{"compound": "Cr5Te8", "space_group": "No. 12", "system": "+2% biaxial strain in the (001) plane", "method": "DFT-LDA", "d_max from Cr to its first coordination shell [Å]": 2.826, "strain component in the direction normal to (001) [%]": -1.328}
{"compound": "CrTi2HfN4", "space_group": "No. 10", "system": "+0.8% biaxial strain in the (001) plane", "method": "DFT-LDA", "d_max from Cr to its first coordination shell [Å]": 2.112, "strain component in the direction normal to (001) [%]": -0.644}
{"compound": "HfZrCrN3", "space_group": "No. 44", "system": "at 8 GPa", "method": "GGA-PBEsol", "remark": "doubtful", "d_max from Cr to its first coordination shell [Å]": 1.759, "ΔV/V [%]": -2.768}
{"compound": "YCr5Fe7", "space_group": "No. 44", "system": "-2% biaxial strain in the (001) plane", "method": "GGA-PBEsol", "d_max from Cr to its first coordination shell [Å]": 2.576, "strain component in the direction normal to (001) [%]": 1.441}